{"compound": "CsOsF6", "space_group": "R-3m", "method": "r2SCANh", "computed VBM–CBM gap [eV]": 3.2}
{"compound": "Lu3Au5", "space_group": "P-62m", "method": "OFR2", "computed VBM–CBM gap [eV]": 0.0}
{"compound": "Ag2In(1 0 0) surface", "space_group": "Pnma", "system": "film thickness 11.9 Å", "method": "HSE", "computed VBM–CBM gap [eV]": 0.0}
{"compound": "VCrRh10", "space_group": "Cm", "method": "r²SCAN", "computed VBM–CBM gap [eV]": 0.0}